- Ti5In (10-10) (P-62m, No. 189), film 13.1 angstroms in thickness: r2SCAN E_surf 2.23 J m-2
- SnSiO4 (010) (Cmmm, No. 65), film 12.9 angstroms in thickness: r2SCAN+rVV10 (remark: doubtful: it includes the strain energy of another functional's geometry) E_surf 1.68 J m-2
- La4RuAu (100) (C2/c, No. 15), film 8.3 angstroms in thickness: r2SCAN+SOC (remark: doubtful: it includes the strain energy of another functional's geometry) E_surf 0.85 J m-2
- HfTe (11-20) (P-6m2, No. 187), film 11.1 angstroms in thickness: r2SCAN E_surf 1.08 J m-2
- NbRu2RhAl2 (P4mm), (110) surface, 4.3 Å film: PBEsol E_surf 2.37 J m-2
- Pt5Ag (Cmmm), (100) surface, 7.9 Å film: PET-OMAD-S (machine-learned potential) E_surf 1.88 J m-2
- Pu2Pd2In (101) (P4/mbm, No. 127), film 6.9 angstroms in thickness: SOGGA (remark: not the ground state; doubtful: it includes the strain energy of another functional's geometry) E_surf 1.46 J m-2
- SmSF (100) (P4/nmm, No. 129), film 3.9 angstroms in thickness: HSE06 (remark: doubtful: it includes the strain energy of another functional's geometry) E_surf 0.33 J m-2